Computed values

crystal  space group  system  method  e²qQ/h of ²⁷Al [MHz]  net spin within the atom's Voronoi cell [electrons]
alpha-Al2O3  R-3c  Zn on Al's site, charge +1, spin 1, about C3 symmetry, nucleus: Al with 6 O at 1.84 to 1.99 Å, 1.99 Å from the atom with the most spin  DD-PBE0 on HSE06 geometries  4.38  -0.010
wurtzite aluminum nitride  P63mc  Cl_N defect, charge +1, spin 1/2, about Cs symmetry, nucleus: Al with 4 N at 1.90 to 1.93 Å and 1 Al at 2.59 Å, 2.59 Å from the atom with the most spin, mean of 2 alike  r2SCAN on HSE06 geometries  2.68  0.105